Calculated properties

Ta/α-Al₂O₃(0001) (single adatom, clean surface), unreacted with the surface; r²SCAN+rVV10 (remark: this method missed its lab check); binding energy against the free atom (positive if bound): 3.80 eV
Rh monomer on bare MgO(100), unreacted with the surface; r²SCAN+rVV10 (remark: this method missed its lab check); binding energy against the free atom (positive if bound): 1.52 eV
single Ir adatom on the adsorbate-free Ti-terminated TiN(111) face, unreacted with the surface; RPBE (remark: the same calculation in r2SCAN+rVV10 missed its lab check; the slab's magnetism may be an artefact); binding energy against the free atom (positive if bound): 7.23 eV
a single Mg adatom on Si(111), with one H on each top Si atom, unreacted with the surface; HSE06+D3(BJ)//r²SCAN+rVV10 (remark: the same calculation in r2SCAN+rVV10 missed its lab check); binding energy against the free atom (positive if bound): 0.30 eV
a single Co adatom on α-cristobalite SiO2(101) with 4.9 F per nm², unreacted with the surface; r²SCAN+rVV10 (remark: this method missed its lab check); binding energy against the free atom (positive if bound): 0.28 eV
a single Mo adatom on monolayer MoS2, unreacted with the surface; rev-vdW-DF2 (remark: the same calculation in r2SCAN+rVV10 missed its lab check); binding energy against the free atom (positive if bound): 1.70 eV
isolated Rh adatom on a 1T-SnS₂ monolayer, unreacted with the surface; r²SCAN+rVV10 (remark: this method missed its lab check); binding energy against the free atom (positive if bound): 4.64 eV